First-principles data

The (001) surface of Ti6CoCu5 (space group C2/m) (6.3 Å film) was studied in MACE-MPA-0 (machine-learned potential), where its specific surface energy equals 1.63 J/m^2.
Cd3Zn2SeTe4(100) surface (space group I-4m2, #119) (slab thickness = 6.6 Å) was studied in DFT-HSE06, where its specific surface energy equals 0.26 J/m^2.
Within DFT-PBEsol, Al2SiTe(110) surface (space group I-42d, #122) (slab thickness = 18.9 Å) is found to have a specific surface energy of 0.71 J/m^2.
MgCd2Zn2Se5(11-20) surface (space group R3m, #160) (slab thickness = 6.2 Å) was studied in DFT-PBEsol, where its specific surface energy equals 0.40 J/m^2.
Within DFT-r2SCAN, Zr2AgAl2(100) surface (space group P4/mbm, #127) (slab thickness = 13.2 Å) is found to have a specific surface energy of 1.88 J/m^2.
Within DFT-PBEsol, Mg3RhCu2(10-10) surface (space group P-3m1, #164) (slab thickness = 11.4 Å) is found to have a specific surface energy of 1.32 J/m^2.
Within DFT (LDA), the (10-10) surface of Y3PtAl3Ge2 (space group P-62m) (6.0 Å film) (remark: doubtful: it includes the strain energy of another functional's geometry) is found to have a specific surface energy of 1.44 J/m^2.
Within DFT (LDA), In3Ga2Te5(110) surface (space group I4/mmm, #139) (slab thickness = 9.1 Å) (remark: doubtful: it includes the strain energy of another functional's geometry) is found to have a specific surface energy of 0.38 J/m^2.
Within EAM (force field), AgCuAl3(11-20) surface (space group P-3m1, #164) (slab thickness = 8.4 Å) is found to have a specific surface energy of 0.87 J/m^2.
NbPtGe(010) surface (space group Pnma, #62) (slab thickness = 9.8 Å) was studied in r2SCAN+SOC, where its specific surface energy equals 2.00 J/m^2.
Within DFT-PBEsol, the (100) surface of CaFeO3 (space group Pnma) (10.5 Å film) is found to have a specific surface energy of 0.96 J/m^2.
Within DFT-HSE06, Nb3IrPt2(110) surface (space group P4/mmm, #123) (slab thickness = 7.9 Å) (remark: doubtful: it includes the strain energy of another functional's geometry) is found to have a specific surface energy of 2.81 J/m^2.